Calculated properties

With TASK, we obtain for oxygen vacancy (V_O) close to the interface between amorphous SiO₂ and amorphous InGaZnO₄ (model 2) (d = 4.2 Å from interface 1 into a-InGaZnO₄, local coordination 3 × Ga) (remark: one site in one model; includes a wider rearrangement of the stack; not converged with the cell's size; a lower structure may be missing; the same calculation in HSE06 missed its lab check) a disproportionation energy U_eff for 2 D^q → D^(q+1) + D^(q−1), q = +1 of -0.99 eV. Calculations on Al grown pseudomorphically on Pd(100) with RPBE (remark: the same calculation in r2SCAN+rVV10 missed its lab check on wetting; the program warned about an electronic state; the slab's magnetism may be an artefact) yield an energy per atom to add ML 1, referenced to strain-free bulk metal (negative if wetting) of -1.08 eV, an energy per atom to add ML 2, referenced to strain-free bulk metal of -0.23 eV, an energy per atom to add ML 3, referenced to strain-free bulk metal of -0.01 eV, a change in surface free energy from the first ML at 0 K, with the metal chemical potential set to the bulk metal of -2.18 J/m2, an energy released per atom on forming the first monolayer from free gas-phase atoms (positive if exothermic) of 4.23 eV and a burial energy per atom of the first monolayer, below the substrate's top layer of -1.31 eV.